First-principles data

Task: estimate the r²SCAN + spin-orbit coupling result for Al₃La₅Ni₂ (Cmcm) (relaxed using the r2SCAN functional, b the shortest axis and a the longest).
Answer: product of bulk resistivity and electron mean free path for current along a, with constant mean free path 29.7 ×10⁻¹⁶ Ω m², b-axis ρ₀λ figure of merit in the constant-mean-free-path approximation 36.0 ×10⁻¹⁶ Ω m², (ρ₀λ)_c, constant mean free path 24.6 ×10⁻¹⁶ Ω m² and ρλ product (constant mean free path, from the direction-averaged conductivity) 29.4 ×10⁻¹⁶ Ω m²

Task: estimate the LAK result for SrPtSn (Pnma) (r2SCAN structure, axes b < a < c).
Answer: product of bulk resistivity and electron mean free path for current along a, with constant mean free path 31.7 ×10⁻¹⁶ Ω m², b-axis ρ₀λ figure of merit in the constant-mean-free-path approximation 19.8 ×10⁻¹⁶ Ω m², (ρ₀λ)_c, constant mean free path 22.5 ×10⁻¹⁶ Ω m² and ρλ product (constant mean free path, from the direction-averaged conductivity) 23.7 ×10⁻¹⁶ Ω m²

Q: What does r2SCAN give for Sn₃Sr (R-3m) (r²SCAN geometry)?
A: The product of bulk resistivity and electron mean free path for current along a, with constant mean free path is 28.6 ×10⁻¹⁶ Ω m², the (ρ₀λ)_c, constant mean free path is 25.7 ×10⁻¹⁶ Ω m² and the ρλ product (constant mean free path, from the direction-averaged conductivity) is 27.5 ×10⁻¹⁶ Ω m².

Q: What does PBEsol give for Ge₂Li₇ (Cmmm) (at the r2SCAN equilibrium geometry, lattice constants ordered c < a < b)?
A: The product of bulk resistivity and electron mean free path for current along a, with constant mean free path is 60.7 ×10⁻¹⁶ Ω m², the b-axis ρ₀λ figure of merit in the constant-mean-free-path approximation is 137 ×10⁻¹⁶ Ω m², the (ρ₀λ)_c, constant mean free path is 25.3 ×10⁻¹⁶ Ω m² and the ρλ product (constant mean free path, from the direction-averaged conductivity) is 47.5 ×10⁻¹⁶ Ω m².

Q: What does LAK give for O₆Re₂Sb (C2/c) (relaxed using the r2SCAN functional, b the shortest axis and a the longest)?
A: The ρλ product (constant mean free path, from the direction-averaged conductivity) is 29.6 ×10⁻¹⁶ Ω m².

Q: What does LAK give for Au₂Ca₂Pb (P4/mbm) (r²SCAN geometry)?
A: The product of bulk resistivity and electron mean free path for current along a, with constant mean free path is 19.5 ×10⁻¹⁶ Ω m², the (ρ₀λ)_c, constant mean free path is 12.3 ×10⁻¹⁶ Ω m² and the ρλ product (constant mean free path, from the direction-averaged conductivity) is 16.3 ×10⁻¹⁶ Ω m².

Task: estimate the r²SCAN + spin-orbit coupling result for B2 RuSc (remark: not checked against measurements).
Answer: ρ₀ × λ, isotropic constant electron mean free path 6.62 ×10⁻¹⁶ Ω m²

Q: What does r2SCAN give for D019 Al3Y (P63/mmc) (r2SCAN structure)?
A: The product of bulk resistivity and electron mean free path for current along a, with constant mean free path is 26.4 ×10⁻¹⁶ Ω m², the (ρ₀λ)_c, constant mean free path is 11.0 ×10⁻¹⁶ Ω m² and the ρλ product (constant mean free path, from the direction-averaged conductivity) is 18.0 ×10⁻¹⁶ Ω m².

Q: What does r2SCAN give for LaZn2Al2 (I4/mmm) (r2SCAN structure)?
A: The product of bulk resistivity and electron mean free path for current along a, with constant mean free path is 15.5 ×10⁻¹⁶ Ω m², the (ρ₀λ)_c, constant mean free path is 22.0 ×10⁻¹⁶ Ω m² and the ρλ product (constant mean free path, from the direction-averaged conductivity) is 17.2 ×10⁻¹⁶ Ω m².

Task: estimate the r²SCAN + spin-orbit coupling result for CaCu5-type YCu5 (P6/mmm) (remark: not checked against measurements).
Answer: product of bulk resistivity and electron mean free path for current along a, with constant mean free path 13.6 ×10⁻¹⁶ Ω m², (ρ₀λ)_c, constant mean free path 6.16 ×10⁻¹⁶ Ω m² and directionally averaged resistivity–mean free path product, constant-λ approximation 9.71 ×10⁻¹⁶ Ω m²

Q: What does r2SCAN give for BCo (Pnma) (relaxed using the r2SCAN functional, b the shortest axis and a the longest) (remark: it has a gap, or nearly one, in some functional, so may be no metal)?
A: The product of bulk resistivity and electron mean free path for current along a, with constant mean free path is 135 ×10⁻¹⁶ Ω m², the b-axis ρ₀λ figure of merit in the constant-mean-free-path approximation is 135 ×10⁻¹⁶ Ω m², the (ρ₀λ)_c, constant mean free path is 138 ×10⁻¹⁶ Ω m² and the ρλ product (constant mean free path, from the direction-averaged conductivity) is 136 ×10⁻¹⁶ Ω m².

Task: estimate the HSE06 result for ScNi2Ga (Fm-3m) (r2SCAN structure).
Answer: ρ₀ × λ, isotropic constant electron mean free path 8.56 ×10⁻¹⁶ Ω m²